DFT results

Q: What does DFT (PBEsol) give for HfW2SiC4 in P3m1?
A: The cell volume per atom is 12.9 Å3/atom.

Q: What does DFT (PBEsol) give for Rb2Ca2SbBi in P4mm, #99 (under uniaxial strain of +3% in the [100] direction, other dimensions fixed) (remark: doubtful)?
A: The relative permittivity εr (electronic contribution, averaged over directions) is 6.677 and the n_avg (long-wavelength limit, mean over directions) is 2.584.

Task: estimate the SG4 result for Sr3PBr3 in Pm-3m, #221 (remark: without LO-TO splitting).
Answer: ω_max(Γ) 190 cm^-1

Task: estimate the DFT (PBEsol) result for Au2CrO2 in P-3m1 (-0.5% biaxial strain in the (0001) plane) (remark: doubtful).
Answer: electronic density of states near the Fermi level (within about 0.2 eV) 0.513 states/eV per atom